DFT results

PtNi2CuAl4 (P4mm, #99) by DFT-HSE06 (remark: doubtful) → shear modulus (Hill average) 64.48 GPa, Poisson's ratio (Hill average) 0.322
Ta2V2C3 (R3m, #160) by PET-OMAD-S (machine-learned potential) → shear modulus (Hill average) 57.93 GPa, Young's modulus (Hill average) 161.5 GPa, elastic constant C11 439.5 GPa, elastic constant C12 143.1 GPa, elastic constant C13 179.3 GPa, elastic constant C33 407.2 GPa
Ti4CoAg (P4/mmm, #123) by EAM (force field) (remark: doubtful: it relaxed to a cell whose proportions differ from the given one's by over 8%) → shear modulus (Hill average) 35.21 GPa, Young's modulus (Hill average) 95.23 GPa, elastic constant C11 150.3 GPa, elastic constant C12 65.30 GPa, elastic constant C13 102.5 GPa, elastic constant C33 130.7 GPa
Cs4Pd2Te3Se (C2/m, #12), Cm-type order, 0% pairs of dissimilar atoms by MACE-MPA-0 (machine-learned potential) → shear modulus (Hill average) 5.61 GPa, Young's modulus (Hill average) 15.35 GPa, highest zone-centre vibration of the computed cell 185.2 cm⁻¹, energy relative to the Pm order 1.426 meV/atom, Poisson's ratio (Hill average) 0.369, longitudinal speed of sound in a polycrystal 2.271 km/s
Al2Se3S2 (Cm) by PET-OMAD-S (machine-learned potential) → shear modulus (Hill average) 27.42 GPa, Young's modulus (Hill average) 63.06 GPa, Poisson's ratio (Hill average) 0.150, longitudinal speed of sound in a polycrystal 4.186 km/s, transverse speed of sound in a polycrystal 2.686 km/s, elastic Debye temperature 312.7 K
SrBiFeTiO6 (R3) by DFT-r2SCAN (remark: not the ground state) → shear modulus (Hill average) 58.31 GPa, Young's modulus (Hill average) 150.7 GPa, elastic constant C11 252.8 GPa, elastic constant C12 109.6 GPa, elastic constant C13 52.14 GPa, elastic constant C33 183.0 GPa
Sn2TeO6 (P-31m, #162) by rev-vdW-DF2 → shear modulus (Hill average) 32.22 GPa, Young's modulus (Hill average) 81.24 GPa, elastic constant C11 255.2 GPa, elastic constant C12 74.93 GPa, elastic constant C13 15.98 GPa
FeCo3Pd (Imm2, #44) by EAM (force field) → shear modulus (Hill average) 49.52 GPa, Young's modulus (Hill average) 135.1 GPa, Poisson's ratio (Hill average) 0.364, longitudinal speed of sound in a polycrystal 4.991 km/s, transverse speed of sound in a polycrystal 2.305 km/s, elastic Debye temperature 336.9 K
Na3InCl6 (R3, #146) by PET-OMat-S (machine-learned potential) → shear modulus (Hill average) 8.35 GPa, Young's modulus (Hill average) 22.10 GPa, elastic constant C11 33.04 GPa, elastic constant C12 17.06 GPa, elastic constant C13 14.56 GPa, elastic constant C33 30.40 GPa
ZnAl4As4Se (R3m) by MACE-MPA-0 (machine-learned potential) → shear modulus (Hill average) 34.04 GPa, Young's modulus (Hill average) 89.13 GPa, elastic constant C11 130.4 GPa, elastic constant C12 56.06 GPa, elastic constant C13 46.48 GPa, elastic constant C33 141.9 GPa
Cs3RbOCl2 (Immm, #71) by MACE-MPA-0 (machine-learned potential) → shear modulus (Hill average) 6.94 GPa, Young's modulus (Hill average) 17.99 GPa, Poisson's ratio (Hill average) 0.296, longitudinal speed of sound in a polycrystal 2.630 km/s, transverse speed of sound in a polycrystal 1.414 km/s, elastic Debye temperature 138.6 K
Pt3Ni4 (R3, #146) by EAM (force field) → shear modulus (Hill average) 54.74 GPa, Young's modulus (Hill average) 150.8 GPa, elastic constant C11 300.3 GPa, elastic constant C12 169.9 GPa, elastic constant C13 150.5 GPa, elastic constant C33 309.7 GPa
ZnNi5 (R32, #155) by PET-OMat-S (machine-learned potential) → shear modulus (Hill average) 69.03 GPa, Young's modulus (Hill average) 183.9 GPa, energy relative to the Cmmm structure 25.23 meV/atom, Poisson's ratio (Hill average) 0.332, longitudinal speed of sound in a polycrystal 5.551 km/s, transverse speed of sound in a polycrystal 2.785 km/s
Cr4NbGa3 (I4/mmm, #139) by PET-OMat-S (machine-learned potential) → shear modulus (Hill average) 77.60 GPa, Young's modulus (Hill average) 196.2 GPa, elastic constant C11 251.2 GPa, elastic constant C12 64.51 GPa, elastic constant C13 98.54 GPa, elastic constant C33 224.5 GPa
BaSrAg2Sb2 (P-3m1, #164) by PET-MAD-S 1.6 (machine-learned potential) → shear modulus (Hill average) 26.60 GPa, Young's modulus (Hill average) 65.78 GPa, elastic constant C11 100.9 GPa, elastic constant C12 31.46 GPa, elastic constant C13 22.71 GPa, elastic constant C33 47.41 GPa
Ni3Pt4Cu (P4/mmm, #123) by EAM (force field) → shear modulus (Hill average) 56.33 GPa, Young's modulus (Hill average) 155.1 GPa, elastic constant C11 296.6 GPa, elastic constant C12 150.2 GPa, elastic constant C13 191.1 GPa, elastic constant C33 234.7 GPa
Cd5Zn2Se3Te4 (R3m, #160) by MACE-MPA-0 (machine-learned potential) → shear modulus (Hill average) 14.52 GPa, Young's modulus (Hill average) 38.80 GPa, elastic constant C11 62.59 GPa, elastic constant C12 29.14 GPa, elastic constant C13 25.04 GPa, elastic constant C33 71.34 GPa
YLuBi2 (P4/mmm, #123) by PET-OMat-S (machine-learned potential) → shear modulus (Hill average) 26.30 GPa, Young's modulus (Hill average) 67.69 GPa, elastic constant C11 85.61 GPa, elastic constant C12 53.30 GPa, elastic constant C13 19.26 GPa, elastic constant C33 121.1 GPa
CdScPdNi (P-43m, #215) by PET-OMat-S (machine-learned potential) → shear modulus (Hill average) 23.24 GPa, Young's modulus (Hill average) 64.95 GPa, highest zone-centre vibration of the computed cell 270.5 cm⁻¹, energy relative to the F-43m order 19.89 meV/atom, Poisson's ratio (Hill average) 0.398
CuPtO3 (R-3, #148) by MACE-MPA-0 (machine-learned potential) → shear modulus (Hill average) 28.66 GPa, Young's modulus (Hill average) 78.30 GPa, elastic constant C11 198.5 GPa, elastic constant C12 85.38 GPa, elastic constant C13 67.82 GPa, elastic constant C33 100.0 GPa
V3Fe4Ga (Pmmm, #47) by MACE-MPA-0 (machine-learned potential) → shear modulus (Hill average) 77.50 GPa, Young's modulus (Hill average) 200.8 GPa, Poisson's ratio (Hill average) 0.295, longitudinal speed of sound in a polycrystal 5.853 km/s, transverse speed of sound in a polycrystal 3.154 km/s, elastic Debye temperature 459.4 K
Mg3Cd3Se2Te4 (P3m1, #156) by DFT-PBEsol → shear modulus (Hill average) 13.40 GPa, Young's modulus (Hill average) 36.26 GPa, elastic constant C11 61.10 GPa, elastic constant C12 34.52 GPa, elastic constant C13 28.73 GPa
Pb2BiI (R-3m, #166) by MACE-MPA-0 (machine-learned potential) → shear modulus (Hill average) 10.42 GPa, Young's modulus (Hill average) 27.88 GPa, elastic constant C11 44.49 GPa, elastic constant C12 20.71 GPa, elastic constant C13 23.62 GPa, elastic constant C33 33.65 GPa
VMo2NbS8 (P2/m, #10) by PET-OMAD-S (machine-learned potential) → shear modulus (Hill average) 84.36 GPa, Young's modulus (Hill average) 194.0 GPa, Poisson's ratio (Hill average) 0.149, longitudinal speed of sound in a polycrystal 6.357 km/s, transverse speed of sound in a polycrystal 4.081 km/s, elastic Debye temperature 527.6 K